Computed values

Within HSE06, MnFePtCo (Imm2, no. 44) (-1.2% uniaxial strain along [100]) (remark: doubtful: it relaxed to a cell whose proportions differ from the given one's by over 8%) is found to have a total magnetic moment per atom of 0.00 μ_B/atom. Within LDA+SOC, MnNi (Cmmm, no. 65) (remark: doubtful) is found to have a total magnetic moment per atom of 0.70 μ_B/atom. Mn2IrCo2PdAl2 (P4mm, no. 99) was studied in PBEsol, where its total magnetic moment per atom equals 1.15 μ_B/atom. Within SCAN+rVV10, HfV2SnS8 (P2/m, no. 10) (spins ferromagnetic) is found to have a total magnetic moment per atom of 0.17 μ_B/atom. Within LDA, Co3Ni (P-6m2, no. 187) (-0.5% biaxial strain in the (0001) plane) is found to have a total magnetic moment per atom of 1.29 μ_B/atom. ScNb4Fe5 (P4/mmm, no. 123) (+2.4% uniaxial strain along [100]) was studied in r²SCAN, where its total magnetic moment per atom equals 0.37 μ_B/atom. CsRb2MnO4 (I-4, no. 82) (on the lattice of CsRb2ReO4) was studied in r²SCAN-L, where its total magnetic moment per atom equals 0.25 μ_B/atom. Within SCAN0, SrRuTeO6 (P-31c) is found to have a total magnetic moment per atom of 0.22 μ_B/atom. MnCr2TiSe6 (R3, no. 146) was studied in PBEsol, where its total magnetic moment per atom equals 0.10 μ_B/atom. Within LDA, NiPt2Cu3 (Pmmm, no. 47) is found to have a total magnetic moment per atom of 0.14 μ_B/atom. PuPt5 (R3m) was studied in PBEsol+SOC, where its total magnetic moment per atom equals 0.00 μ_B/atom. Within PBEsol, Ta3VMn4Co8 (Pm-3m, no. 221) (+1.5% biaxial strain in the (111) plane, other dimensions held) is found to have a total magnetic moment per atom of 1.45 μ_B/atom. Within PBEsol, Mn2CoPt2Pd3 (Amm2, no. 38) is found to have a total magnetic moment per atom of 1.32 μ_B/atom. ordered PuSe0.25S0.75 (Pm-3m, no. 221) was studied in SCAN+rVV10, where its total magnetic moment per atom equals 2.89 μ_B/atom. Rh5Cu4 (I4/mmm) (on the lattice of Rh5Pt4) was studied in N12, where its total magnetic moment per atom equals 0.34 μ_B/atom. HfZr2CrC4 (P-1, no. 2) (P-1 order) was studied in HSE06, where its total magnetic moment per atom equals 0.26 μ_B/atom. NaMnAsO4 (I-4, no. 82) was studied in HSE06, where its total magnetic moment per atom equals 0.71 μ_B/atom. HfV2Se6 (C2/m, no. 12) was studied in rev-vdW-DF2, where its total magnetic moment per atom equals 0.21 μ_B/atom. NbCo6Cu5 (Cmmm, no. 65) (on the lattice of NbCo6Al5) was studied in HSE06, where its total magnetic moment per atom equals 0.94 μ_B/atom. Within MS1, Co2FePd (P4/nmm, no. 129) is found to have a total magnetic moment per atom of 1.69 μ_B/atom. Within optPBE-vdW, MgV2O4 (Cmcm) (remark: not the ground state) is found to have a total magnetic moment per atom of 0.46 μ_B/atom. Sr2HfNiO6 (P4/mmm, no. 123) (-2.25% biaxial strain in the (110) plane, other dimensions held) was studied in r²SCAN, where its total magnetic moment per atom equals 0.01 μ_B/atom. Within PBEsol, MnRu2PtNi4 (P4/mmm) is found to have a total magnetic moment per atom of 0.20 μ_B/atom. Within PBEsol, Ca2Co2N3 (C2/m, no. 12) (at 20 GPa) is found to have a total magnetic moment per atom of 0.00 μ_B/atom.